- monoclinic NiWO4 (010) on monoclinic MgWO4 (010): r2SCAN+rVV10 ideal work of separation 1.35 J/m², smallest cross-interface atomic separation 2.21 angstrom, dipole-induced potential shift at the interface 0.504 eV
- orthorhombic SrCaGe (001) on tetragonal Dy2O2Te (102): r2SCAN+rVV10 ideal work of separation 0.865 J/m², smallest cross-interface atomic separation 2.47 angstrom, dipole-induced potential shift at the interface 0.195 eV
- Fm-3m Ni(111) on F-43m BP(110), fit 3: r2SCAN+rVV10 (remark: this method failed a lab check: work of separation) ideal work of separation 3.22 J/m²
- cubic SrSe (100) on cubic Si (100): r2SCAN+rVV10 ideal work of separation 0.686 J/m², smallest cross-interface atomic separation 2.47 angstrom, dipole-induced potential shift at the interface -1.94 eV
- cubic ThRh3 (100) on tetragonal Ta2Se (001): r2SCAN+rVV10 ideal work of separation 1.71 J/m², smallest cross-interface atomic separation 2.35 angstrom, contact potential difference 0.977 eV
- tetragonal BaTiO3 (100) on cubic InP (110): r2SCAN+rVV10 ideal work of separation 0.728 J/m², smallest cross-interface atomic separation 2.25 angstrom, dipole-induced potential shift at the interface -0.116 eV
- Pnma CoB(001) on P63mc CdS(10-10): r2SCAN+rVV10 (remark: this method failed a lab check: work of separation) ideal work of separation 1.50 J/m²
- hexagonal C (0001) on hexagonal Ru (0001): r2SCAN+rVV10 ideal work of separation 0.530 J/m², smallest cross-interface atomic separation 3.32 angstrom, contact potential difference -1.13 eV
- tetragonal IrO2 (110) on trigonal PtSe2 (0001): r2SCAN+rVV10 ideal work of separation 0.824 J/m², smallest cross-interface atomic separation 1.84 angstrom, contact potential difference 1.17 eV
- cubic ZrB12 (100) on monoclinic YTaO4 (001): r2SCAN+rVV10 (remark: this method failed a lab check: work of separation) ideal work of separation 1.80 J/m²
- Fd-3m Si(110) on I-42d AgAlTe2(101): r2SCAN+rVV10 ideal work of separation 1.30 J/m², smallest cross-interface atomic separation 2.44 angstrom, dipole-induced potential shift at the interface 0.0163 eV
- orthorhombic Ba3GeO (010) on cubic NaCl (100): r2SCAN+rVV10 ideal work of separation 0.369 J/m², smallest cross-interface atomic separation 2.30 angstrom, dipole-induced potential shift at the interface -0.151 eV
- P42/nmc ZrO2(101) on Pmn21 Cu2MgSiS4(010), fit 2: r2SCAN+rVV10 ideal work of separation 0.737 J/m², smallest cross-interface atomic separation 2.03 angstrom, dipole-induced potential shift at the interface -0.559 eV
- hexagonal TiSe (10-10) on hexagonal Ru (10-10): r2SCAN+rVV10 ideal work of separation 3.36 J/m², smallest cross-interface atomic separation 2.37 angstrom, contact potential difference -0.925 eV
- tetragonal AuI (001) on monoclinic As2Se3 (010): r2SCAN+rVV10 ideal work of separation 0.234 J/m², smallest cross-interface atomic separation 3.40 angstrom, dipole-induced potential shift at the interface -0.0641 eV
- cubic Ag (111) on cubic LaPd3 (111): r2SCAN+rVV10 ideal work of separation 2.44 J/m², smallest cross-interface atomic separation 2.83 angstrom, contact potential difference 0.740 eV